* CuZn$_{3}$Ga (Cmcm, orthorhombic): PBEsol (remark: without LO-TO splitting) top optical phonon 223 cm-1
* Nb$_{2}$MoVS$_{8}$ (P$\bar{6}$m2, hexagonal), P substituting for S (P$_\text{S}$) (site 2 of 4), 1 in 24: rVV10 substitution energy 1.74 eV
* Cs2PoCl2Br4 (I4/mmm), (101) surface, 18.8 Å film: HSE06 calculated band gap 3.63 eV
* Ge$_{3}$Se$_{4}$(110) surface (C2/m, monoclinic), 10.7 Å film: PET-OMAD-S (machine-learned potential) surface energy 0.24 J/m2